DFT results

r2SCAN+rVV10 gives ruthenium (0001) surface, bare before adsorption, with 23.8 × 10¹⁴ O atoms/cm² adsorbed (surface area of 0.76 nm² per cell) (remark: a rebuilt layer, which a real surface needn't reach; r2SCAN+rVV10's magnetism here may be an artefact) a ⟨q_Bader⟩ before modification, surface Ru sites taking up 3 added O of -0.06 e, a post-modification mean Bader charge of surface Ru bound to 3 added O of 0.80 e, a pre-modification average Ru–Ru back-bond distance (bonds that remain unbroken) at surface Ru sites that bind 3 added O of 2.661 Å and an average backbond length to Ru after the modification for surface Ru bound to 3 of the added O (intact backbonds only) of 2.690 Å.
r2SCAN+rVV10 predicts that initially bare anatase TiO2(101), after replacing 2.6 O per nm² by S (surface area of 1.16 nm² per cell) has a ⟨q_Bader⟩ before modification, surface Ti sites taking up 1 added S of 2.31 e, a post-modification mean Bader charge of surface Ti bound to 1 added S of 2.21 e, a ⟨d(Ti–O)⟩ of the intact back bonds before modification for surface Ti bonded to 1 of the added S atoms of 1.971 Å and a d_bb(Ti–O), mean over intact back bonds, after modification, surface Ti bonded to 1 added S of 1.953 Å.
r2SCAN+rVV10 predicts that the surface obtained by adsorbing 0.8 HBr per nm² on bare a-HfO2 (surface area of 1.20 nm² per cell) (remark: one patch of a glass that a learned potential made) has a ⟨q_Bader⟩ before modification, surface O sites taking up 1 added H of -1.26 e, a post-modification mean Bader charge of surface O bound to 1 added H of -1.31 e, a ⟨d(O–Hf)⟩ of the intact back bonds before modification for surface O bonded to 1 of the added H atoms of 1.986 Å and a d_bb(O–Hf), mean over intact back bonds, after modification, surface O bonded to 1 added H of 2.173 Å.
r2SCAN+rVV10 gives initially bare α-Al2O3(0001), after adsorbing 10.2 HCl per nm² (1.37 nm² cell) (remark: a rebuilt layer, which a real surface needn't reach) a ⟨q_Bader⟩ before modification, surface Al sites taking up 1 added Cl of 2.55 e, a post-modification mean Bader charge of surface Al bound to 1 added Cl of 2.56 e, a ⟨d(Al–O)⟩ of the intact back bonds before modification for surface Al bonded to 1 of the added Cl atoms of 1.687 Å and a d_bb(Al–O), mean over intact back bonds, after modification, surface Al bonded to 1 added Cl of 1.764 Å.
r2SCAN+rVV10 predicts that initially bare Al(110), after adsorbing 17.8 O per nm² (0.90 nm² cell) (remark: a rebuilt layer, which a real surface needn't reach) has a ⟨q_Bader⟩ before modification, surface Al sites taking up 3 added O of -0.02 e, a pre-modification average Al–Al back-bond distance (bonds that remain unbroken) at surface Al sites that bind 3 added O of 2.793 Å and an average backbond length to Al after the modification for surface Al bound to 3 of the added O (intact backbonds only) of 2.948 Å.
r2SCAN+rVV10 predicts that hydroxylated (-111)-oriented monoclinic ZrO2 with 4.5 bridging OH nm⁻², plus 1.5 adsorbed HCl nm⁻² (surface area of 1.33 nm² per cell) (remark: a rebuilt layer, which a real surface needn't reach) has a ⟨q_Bader⟩ before modification, surface Zr sites taking up 1 added Cl of 2.67 e, a post-modification mean Bader charge of surface Zr bound to 1 added Cl of 2.65 e, a ⟨d(Zr–O)⟩ of the intact back bonds before modification for surface Zr bonded to 1 of the added Cl atoms of 2.177 Å and a d_bb(Zr–O), mean over intact back bonds, after modification, surface Zr bonded to 1 added Cl of 2.160 Å.
r2SCAN+rVV10 predicts that a rearranged form of amorphous InGaZnO4 with OH, after adsorbing 3.4 HF per nm² (1.16 nm² cell) (remark: a rebuilt layer, which a real surface needn't reach; one patch of a glass that a learned potential made) has a ⟨q_Bader⟩ before modification, surface Zn sites taking up 1 added F of 1.34 e, a post-modification mean Bader charge of surface Zn bound to 1 added F of 1.36 e, a ⟨d(Zn–O)⟩ of the intact back bonds before modification for surface Zn bonded to 1 of the added F atoms of 2.006 Å and a d_bb(Zn–O), mean over intact back bonds, after modification, surface Zn bonded to 1 added F of 2.002 Å.
r2SCAN+rVV10 predicts that a β-Si3N4(0001) slab functionalized with F (6.0 nm⁻²) and NH (6.0 nm⁻²), with HF subsequently adsorbed at 5.3 nm⁻² (surface area of 1.50 nm² per cell) (remark: a rebuilt layer, which a real surface needn't reach) has a ⟨q_Bader⟩ before modification, surface N sites taking up 1 added H of -2.42 e, a post-modification mean Bader charge of surface N bound to 1 added H of -2.04 e, a ⟨d(N–Si)⟩ of the intact back bonds before modification for surface N bonded to 1 of the added H atoms of 1.728 Å and a d_bb(N–Si), mean over intact back bonds, after modification, surface N bonded to 1 added H of 1.687 Å.
r2SCAN+rVV10 gives hydroxylated β-Ga2O3(010), with 5.8 terminal OH and 5.8 bridging OH per nm², after replacing 11.6 OH per nm² by Cl (1.37 nm² cell) (remark: a rebuilt layer, which a real surface needn't reach) a ⟨q_Bader⟩ before modification, surface Ga sites taking up 1 added Cl of 1.99 e, a post-modification mean Bader charge of surface Ga bound to 1 added Cl of 1.94 e, a ⟨d(Ga–O)⟩ of the intact back bonds before modification for surface Ga bonded to 1 of the added Cl atoms of 1.912 Å and a d_bb(Ga–O), mean over intact back bonds, after modification, surface Ga bonded to 1 added Cl of 1.897 Å.
r2SCAN+rVV10 predicts that Br-covered Si(100) at 13.5 Br atoms/nm², starting from the clean p(2×2) buckled-dimer surface (surface area of 1.18 nm² per cell) (remark: a rebuilt layer, which a real surface needn't reach) has a mean Bader charge of lifted surface Si bonded to 3 Br from the added atoms, before modification of -0.02 e and a mean Bader charge of lifted surface Si bonded to 3 Br from the added atoms, after modification of 1.97 e.
r2SCAN+rVV10 gives the (111) surface of cubic bixbyite In2O3, initially clean, after substitution of 2 F for each of 3.4 O atoms per nm² (surface area of 1.78 nm² per cell) (remark: a rebuilt layer, which a real surface needn't reach) a ⟨q_Bader⟩ before modification, surface In sites taking up 1 added F of 1.93 e, a post-modification mean Bader charge of surface In bound to 1 added F of 1.97 e, a ⟨d(In–O)⟩ of the intact back bonds before modification for surface In bonded to 1 of the added F atoms of 2.188 Å and a d_bb(In–O), mean over intact back bonds, after modification, surface In bonded to 1 added F of 2.168 Å.
r2SCAN+rVV10 predicts that the (0001) face of low quartz (SiO2), initially adsorbate-free and closed by Si–O–Si linkages, with HCl adsorbed to an areal density of 2.8 nm⁻² (surface area of 1.44 nm² per cell) (remark: a rebuilt layer, which a real surface needn't reach) has a mean Bader charge of lifted surface Si bonded to 1 Cl from the added atoms, before modification of 3.35 e, a mean Bader charge of lifted surface Si bonded to 1 Cl from the added atoms, after modification of 3.30 e, an average length of the intact Si–O back bonds before surface modification (lifted surface Si bonded to 1 added Cl) of 1.607 Å and an average post-modification Si–O bond distance over the unbroken backbonds of lifted surface Si coordinated to 1 added Cl of 1.610 Å.